DFT results

Calculations on Hf substituting for Pt in 1T-PtS2 in P-3m1 (1 in 9) with HSE06 yield a computed widest gap in the density of states around EF of 1.654 eV and a computed electronic gap between occupied and empty levels of 1.654 eV. In experiments on undoped PtS2 (P-3m1), the band gap is 0.95 eV (layer-type structure).
With HSE06, we obtain for a neutral N vacancy (next to 1 Ge, 2 Si and 1 Sn) in SnGe3Si2N8 in C2/m (28-atom cell) a computed widest gap in the density of states around EF of 1.743 eV and a computed electronic gap between occupied and empty levels of 0.000 eV.
Calculations on bromine on the tellurium site in wurtzite magnesium telluride in P63mc (1/18 substitution) with r2SCAN50 (remark: doubtful: the k-mesh, or the interpolation on it, may be too coarse) yield a computed widest gap in the density of states around EF of 3.431 eV, a net spin magnetic moment per cell of 1 μ_B and a highest spin magnetic moment among all atomic sites of 0.024 μ_B. Experiment gives undoped MgTe (β, wurtzite, P63mc) a band gap of 3.49 eV (direct).
Calculations on a neutral oxygen-site vacancy (3-fold site) in ZnBi2MnO6 in R3 (30-atom supercell) with MN12-SX yield a computed widest gap in the density of states around EF of 1.029 eV, a computed electronic gap between occupied and empty levels of 0.796 eV, a net spin magnetic moment per cell of 9 μ_B and a highest spin magnetic moment among all atomic sites of 3.743 μ_B.
Calculations on Se substituting for N (next to 1 Al, 2 Ga and 1 Sc) in ScGa2AlN4 in Amm2 (1 in 16) with HSE06 yield a computed widest gap in the density of states around EF of 2.823 eV and a computed electronic gap between occupied and empty levels of 0.000 eV.
Calculations on S substituting for O in ZrPbO4 in C2/c (1 in 16) with HISS yield a computed widest gap in the density of states around EF of 3.476 eV and a computed electronic gap between occupied and empty levels of 3.476 eV.
With BEEF-vdW, we obtain for Li2AgMnCl6 in P1 a computed widest gap in the density of states around EF of 0.834 eV and a computed electronic gap between occupied and empty levels of 0.000 eV.
Calculations on Zn10STe9 in P1 with GW (G₀W₀@r2SCAN) yield a computed widest gap in the density of states around EF of 1.776 eV and a computed electronic gap between occupied and empty levels of 1.776 eV.
Calculations on oxygen on the fluorine site in ZnReF6 in R-3 (16.7% O substitution) with PBE0 (remark: doubtful) yield a computed widest gap in the density of states around EF of 2.700 eV.
With r2SCAN+rVV10, we obtain for a neutral selenium-site vacancy (site 6 of 6) in a sheet of ScBiSb2Se6 (20-atom supercell) a computed widest gap in the density of states around EF of 0.718 eV and a computed electronic gap between occupied and empty levels of 0.718 eV.
With HISS, we obtain for a neutral aluminum-on-gallium antisite (site 1 of 2) in In4Ga2AlAs7 in R3m (56-atom supercell) a computed widest gap in the density of states around EF of 0.880 eV and a computed electronic gap between occupied and empty levels of 0.880 eV.
With LDA, we obtain for Cd5ZnS3Te3 in Cm a computed widest gap in the density of states around EF of 0.522 eV and a computed electronic gap between occupied and empty levels of 0.522 eV.